First-principles data

| Formula | Space group | Case | Theory | Remark | Result |
|---|---|---|---|---|---|
| solid Mn(C13H23)2 (C13H23 has SMILES C=C(C=C([CH2-])C(C)(C)C)C(C)(C)C) | - | molecular crystal, space group C2/c, Z = 4 in the primitive cell | rev-vdW-DF2 | - | ρ_calc 1.110 g/cm^3; cell edge length parallel to the unique axis 11.858 Å |
| Hf0.5Zr0.5O2:Zn (Pca2₁, 3.12% cation-site substitution, 1.56% of O sites vacant for charge balance) | - | (111) film, +2% biaxial strain, one Zr16Hf15ZnO63 SQS | r2SCAN+rVV10 | - | crystal density 7.878 g/cm^3; effective polar phonon frequency ω_eff 281 cm⁻¹ |
| Al3Sc (scandium trialuminide) | Pm-3m | randomly placed Ge atoms on Al sites, c = 12.0/100 per lattice site, or 16% relative to Al sites only | DFT-PBEsol | - | crystal density 3.62 g/cm^3; volumetric strain with respect to the ideal crystal with an equal number of sites (error bar of at least 0.5 percentage points) 0.0 % |
| monoclinic HfO2, space group P21/c, with Ba on 6.25% and W on 6.25% of cation sites | - | stress-free, Hf28Ba2W2O64 SQS supercell, one configuration | r2SCAN+rVV10 | - | crystal density 9.692 g/cm^3; effective polar phonon frequency ω_eff 298 cm⁻¹ |
| Ru(GeCl3)2(CO)4 crystal | - | molecular crystal, space group P21/c, Z = 2 in the primitive cell | rev-vdW-DF2 | - | ρ_calc 2.543 g/cm^3; cell edge length parallel to the unique axis 10.080 Å; lowest non-acoustic phonon frequency at the Gamma point 27 cm⁻¹ |
| solid Fe(C8H15N2O)2 (C8H15N2O has SMILES CC([O-])=C(C)N=NC(C)(C)C) | - | crystalline molecular solid of P21 symmetry, 6 formula units per primitive unit cell | rev-vdW-DF2 | - | ρ_calc 1.302 g/cm^3; cell edge length parallel to the unique axis 8.037 Å |
| polar orthorhombic (Pca21) HfO2 with Sc on 6.25% of the cation sites and V on 6.25% of the cation sites | - | stress-free, Hf28Sc2V2O64 SQS supercell, one configuration | r2SCAN+rVV10 | - | crystal density 9.761 g/cm^3; effective polar phonon frequency ω_eff 259 cm⁻¹ |
| solid Fe(C5H4tBu)(P5) | - | molecular crystal, space group Pnma, 12 formula units per primitive cell | rev-vdW-DF2 | - | ρ_calc 1.651 g/cm^3; minimum cell length 11.344 Å; length of the second-longest crystallographic axis 15.077 Å; lattice constant along the longest cell axis 23.425 Å |
| tetragonal Hf0.5Zr0.5O2 in P42/nmc with Gd at 6.25% and Ge at 3.12% of the cation sites and O vacancies at 1.56% of the O sites for charge neutrality | - | stress-free, Zr15Hf14Gd2GeO63 SQS supercell, one configuration | r2SCAN+rVV10 | - | crystal density 8.164 g/cm^3; effective polar phonon frequency ω_eff 234 cm⁻¹ |
| Ta (tantalum) | Im-3m | randomly placed Sb atoms on Ta sites, 3.0 defects per 100 lattice sites | DFT-PBEsol | - | crystal density 16.9 g/cm^3; volumetric strain with respect to the ideal crystal with an equal number of sites (error bar of at least 0.5 percentage points) 0.6 % |
| Rh (rhodium) | Fm-3m | randomly placed Ru atoms on Rh sites, 5.8 defects per 100 lattice sites | DFT-PBEsol | - | crystal density 12.7 g/cm^3; volumetric strain with respect to the ideal crystal with an equal number of sites (error bar of at least 0.5 percentage points) -0.1 % |
| polar orthorhombic (Pca21) Hf0.5Zr0.5O2 with Pr on 18.8% of the cation sites and compensating vacancies on 4.69% of the O sites | - | stress-free, one quasi-random Hf13Zr13Pr6O61 cell | r2SCAN+rVV10 | the polar phase is strongly distorted | crystal density 7.867 g/cm^3; effective polar phonon frequency ω_eff 265 cm⁻¹ |
| RuAl | Pm-3m | randomly placed In atoms on Ru sites, 11.8 per 100 lattice sites, or 24% of the Ru sites | DFT-PBEsol | - | crystal density 7.59 g/cm^3; volumetric strain with respect to the ideal crystal with an equal number of sites (error bar of at least 0.5 percentage points) 8.9 % |
| AlSc | Pm-3m | antisite disorder, Bragg–Williams order parameter 0.00, with 1 for perfect order and 0 for complete disorder, initialized ferromagnetically | DFT-PBEsol | the lattice partly rebuilt itself on relaxing; a cell changed shape, which a film might not allow; relaxed without spin | crystal density 3.02 g/cm^3; volumetric strain with respect to the ideal crystal with an equal number of sites (error bar of at least 0.5 percentage points) 5.0 % |
| wurtzite Al0.67Sc0.33N with Hf on 8.33% of the cation sites and C on 8.33% of the anion sites | - | stress-free, Al28Sc16Hf4C4N44 SQS supercell, one configuration | r2SCAN+rVV10 | - | crystal density 4.151 g/cm^3; effective IR-active phonon frequency for E ⊥ c 600 cm⁻¹; ω_eff,∥ of the polar phonons (∥ c) 438 cm⁻¹ |
| solid Mn2(C8H20O4Sb)4 | - | molecular crystal, space group P-1, 1 formula unit per primitive cell | rev-vdW-DF2 | - | ρ_calc 1.773 g/cm^3 |
| Ir (iridium) | Fm-3m | randomly placed Ge atoms on Ir sites, 5.8 defects per 100 lattice sites | DFT-PBEsol | - | crystal density 21.8 g/cm^3; volumetric strain with respect to the ideal crystal with an equal number of sites (error bar of at least 0.5 percentage points) 0.2 % |
| monoclinic (P21/c) HfO2 where La occupies 12.5% of the cation sites and F occupies 6.25% of the anion sites | - | stress-free, Hf28La4O60F4 SQS supercell, one configuration | r2SCAN+rVV10 | - | crystal density 9.487 g/cm^3; effective polar phonon frequency ω_eff 311 cm⁻¹ |
| monoclinic HfO2, space group P21/c, with Al on 9.38% and V on 9.38% of cation sites | - | stress-free, Hf26Al3V3O64 SQS supercell, one configuration | r2SCAN+rVV10 | - | crystal density 9.114 g/cm^3; effective polar phonon frequency ω_eff 332 cm⁻¹ |
| P21/c Hf0.25Zr0.75O2 with 6.25% of the cations replaced by Ca, charge-balanced by O vacancies at 3.12% site concentration | - | stress-free, Zr23Hf7Ca2O62 SQS supercell, one configuration | r2SCAN+rVV10 | - | crystal density 6.526 g/cm^3; effective polar phonon frequency ω_eff 343 cm⁻¹ |
| monoclinic (P21/c) Hf0.5Zr0.5O2 with Tm on 6.25% of the cation sites and compensating vacancies on 1.56% of the O sites | - | stress-free, one quasi-random Hf15Zr15Tm2O63 cell | r2SCAN+rVV10 | - | crystal density 7.983 g/cm^3; effective polar phonon frequency ω_eff 346 cm⁻¹ |
| Cu (copper) | Fm-3m | randomly placed Hf atoms on Cu sites, 12.0 defects per 100 lattice sites | DFT-PBEsol | - | crystal density 10.2 g/cm^3; volumetric strain with respect to the ideal crystal with an equal number of sites (error bar of at least 0.5 percentage points) 11.3 % |
| CoSi2 (cobalt disilicide) | Fm-3m | randomly placed S atoms on Si sites, c = 2.9/100 per lattice site, or 4% relative to Si sites only | DFT-PBEsol | - | crystal density 5.11 g/cm^3; volumetric strain with respect to the ideal crystal with an equal number of sites (error bar of at least 0.5 percentage points) 0.0 % |
| MgAl2O4 in non-crystalline form | - | 5 configurations, 105 atoms/cell | r2SCAN+rVV10 | a learned potential made the glass | density 3.10 g/cm³ |
| Dy(C5H5)2Cl crystal | - | chain structure, space group P212121, 4 formula units per primitive cell | rev-vdW-DF2 | - | ρ_calc 2.246 g/cm^3; minimum cell length 6.755 Å; length of the second-longest crystallographic axis 8.332 Å; lattice constant along the longest cell axis 17.241 Å; lowest non-acoustic phonon frequency at the Gamma point 26 cm⁻¹ |
| solid Al2(C4H11OSi)2(CH2SiMe3)4 (C4H11OSi has SMILES C[Si](C)(C)C[O-], CH2SiMe3 has SMILES C[Si](C)(C)[CH2-]) | - | molecular solid, space group: P-1, formula units per primitive cell: 2, packing: hypothetical, from the Ga analog | rev-vdW-DF2 | - | ρ_calc 1.031 g/cm^3; lowest non-acoustic phonon frequency at the Gamma point 19 cm⁻¹ |
| solid Hf(C16H34N2O2)2 (C16H34N2O2 has SMILES CN(CCN(C)CC([O-])C(C)(C)C)CC([O-])C(C)(C)C) | - | molecular crystal, space group P-1, 2 formula units per primitive cell, hypothetical packing copied from the Zr analogue, an ordered model of a disordered crystal | rev-vdW-DF2 | - | ρ_calc 1.399 g/cm^3 |
| monoclinic (P21/c) Hf0.5Zr0.5O2 with Sc on 9.38% of the cation sites and P on 9.38% of the cation sites | - | stress-free, one quasi-random Hf13Zr13Sc3P3O64 cell | r2SCAN+rVV10 | - | crystal density 7.056 g/cm^3; effective polar phonon frequency ω_eff 346 cm⁻¹ |
| Ru | P63/mmc | randomly placed Sb atoms on Ru sites, 3.1 per 100 lattice sites | DFT-PBEsol | - | crystal density 12.6 g/cm^3; volumetric strain with respect to the ideal crystal with an equal number of sites (error bar of at least 0.5 percentage points) 1.4 % |
| HfO2 in the tetragonal P42/nmc phase with 3.12% anion-site N substitution and compensating vacancies on 1.56% of the O sites | - | Hf32O61N2 supercell in its lowest-energy orientation, clamped to the 0% biaxially strained (001) plane of the polar phase | r2SCAN+rVV10 | the tetragonal cell is distorted, and is tetragonal only on average | crystal density 10.481 g/cm^3; effective polar phonon frequency ω_eff 259 cm⁻¹ |
| solid In(C13H25N2)(C4H9)2 (C13H25N2 has SMILES CC(=CC(C)=NC(C)(C)C)[N-]C(C)(C)C, C4H9 has SMILES [CH2-]C(C)C) | - | molecular solid, space group: P21/c, formula units per primitive cell: 4, packing: hypothetical, from the Al analog | rev-vdW-DF2 | - | ρ_calc 1.309 g/cm^3; cell edge length parallel to the unique axis 25.104 Å |
| AlIr | Pm-3m | randomly placed W atoms on Ir sites, c = 2.8/100 per lattice site, or 6% relative to Ir sites only | DFT-PBEsol | - | crystal density 13.5 g/cm^3; volumetric strain with respect to the ideal crystal with an equal number of sites (error bar of at least 0.5 percentage points) 0.6 % |